Compound; Case; Theory; Result
aqueous [La(HO2)2(H2O)5]⁺; "tricapped trigonal prismatic, singlet, ligand bound by 2 O and 2 OH, protonated at coordinated O ×2; ligand, in any protonation state: peroxide"; B3LYP-D4/C-PCM with 12 explicit outer waters; "dav(La–O_ligand) 2.480 angstrom; mean bond length from La to the ligand's OH 2.640 Å; average lanthanum–water bond length 2.689 angstrom; number of H-bonds donated by the solute to the outer waters 11; hydrogen-bond number NHB (donor: outer waters, acceptor: solute) 6"
aqueous [La(H3SiO4)(H2O)7]²⁺; "square antiprismatic, singlet, ligand bound by 1 O, protonated at O ×3; ligand, in any protonation state: silicate"; B3LYP-D4/C-PCM with 12 explicit outer waters; "dav(La–O_ligand) 2.449 angstrom; average lanthanum–water bond length 2.668 angstrom; number of H-bonds donated by the solute to the outer waters 13; hydrogen-bond number NHB (donor: outer waters, acceptor: solute) 6"
aqueous-phase [La(HO2)3(H2O)3]; "roughly tricapped trigonal prismatic, singlet, ligand bound by 3 O and 3 OH, protonated at coordinated O ×3; ligand, in any protonation state: peroxide"; B3LYP-D4/C-PCM with 12 explicit outer waters; "dav(La–O_ligand) 2.486 angstrom; mean bond length from La to the ligand's OH 2.660 Å; average lanthanum–water bond length 2.681 angstrom; number of H-bonds donated by the solute to the outer waters 9; hydrogen-bond number NHB (donor: outer waters, acceptor: solute) 9"